Computed values

## reaction Ti(N(CH3)2)2(NH3)* → Ti(N(CH3)2)2* + NH3* on N/Ti-terminated TiN(100)
r²SCAN+rVV10//rev-vdW-DF2 results
remark: this method puts whole depositions too far uphill
reaction energy with each species adsorbed separately: 0.02 eV

## bare Si0.5Ge0.5(100), with buckled dimers (p(2×2)), reaction B2H6 → B2H5* + H*, 1.22 nm² cell
HSE06-D3(BJ)//r²SCAN+rVV10 results
remark: r2SCAN+rVV10 missed its lab check on barriers; a lower path may exist; one random arrangement of the alloy; other bonds change too
transition-state energy relative to the adsorbed state: 0.18 eV
apparent barrier (transition state vs. separated reactants): -0.32 eV

## bare Ru(0001), surface Ru atom (bonded to 9 Ru, and to N of the adsorbate; 0.1 Å above the adsorbate-free surface's top heavy atom; one of 2 alike) beside reacted SiH(NMe2)3 (split into C6H18N3Si (on Ru) and H (on Ru)), coverage 0.99 per nm²
RPBE ΔSCF on r²SCAN+rVV10 geometries results
remark: its lab check passed, but had no case like this; other products may be lower
Ru 3d5/2 core-electron binding energy (CEBE) from EF on a scale anchored to one measured line: 279.85 eV
XPS chemical shift of Ru 3d5/2 from the substrate component: -0.15 eV

## the gas-phase reaction AsH2(CF3) → AsH + CHF3
r²SCAN-D4//PBE0-D3(BJ) results
remark: not checked against measurements; the products need a change of spin
enthalpy of activation at 298 K (one step): 246.6 kJ/mol

## the gas-phase dissociative electron attachment e⁻ + Se(OEt) → Se + OEt⁻
B2GP-PLYP-D3(BJ)//ωB97X-D3(BJ) results
remark: not checked against measurements
thermodynamic threshold energy at 0 K: 0.77 eV

## CH2CHC* + O* → CH2CC* + OH* on Ir(211)
r²SCAN+rVV10//rev-vdW-DF2 results
remark: the same calculation in rev-vdW-DF2 missed its lab check
barrier height from the separately adsorbed reactants: 1.83 eV

## tetragonal (P42/nmc) Hf0.5Zr0.5O2 with Er on 6.25% of the cation sites and compensating vacancies on 1.56% of the O sites, clamped to the polar phase's (001) plane at -2% biaxial strain, in its own lowest orientation, one quasi-random Hf15Zr15Er2O63 cell
DFT (LDA) results
remark: not checked against measurements
average ion-clamped dielectric constant ε∞: 5.35

## sphalerite-type Al0.67Sc0.33N with Si occupying 6.25% of the cation sublattice and compensating vacancies occupying 2.08% of it, fully relaxed, single Al28Sc16Si3N48 SQS
DFT (r2SCAN) results
remark: not checked against measurements
lattice parameter a: 4.530 angstrom

## gaseous SiH(OEt)3, name: triethoxysilane
ωB97X-D3(BJ) results
Si–H distance (center to ligand): 1.478 angstrom
minimum Si–O distance between central atom and ligand: 1.631 angstrom
center-to-ligand d_max(Si–O): 1.641 angstrom
H-Si-O bond angle (min.): 106 °
widest H–Si–O angle: 114 °
min ∠O-Si-O: 106 °

## Y-doped zinc-blende Ga0.75Sc0.25N (4.17% of cations replaced), fully relaxed, single Ga34Sc12Y2N48 SQS
r²SCAN+rVV10 results
unit-cell volume per cation site: 24.57 Å3

## second intermediate in the aqueous cleavage of the Si-O bond of Si(OH)3-OH by HF with HCl, 3 further explicit waters, etchant at 1 mol/L, its parts already together, associative path; at this point: adduct
B3LYP-D4/C-PCM results
distance between the central Si and the leaving O: 1.660 angstrom
new Si–F bond length: 1.702 angstrom
angle between the newly formed bond and the leaving-group bond: 94 °

## amorphous In-Ga-Zn-O (In:Ga:Zn = 2:2:1), In atom (bonded to 6 O at 2.10 to 2.50 Å), non-defective cell, melt-quench realization 3
DFT (r2SCAN) results
remark: such values missed their lab check, which had only other elements; a learned potential made the glass
C_Q(¹¹⁵In): -255 MHz
EFG asymmetry parameter η: 0.35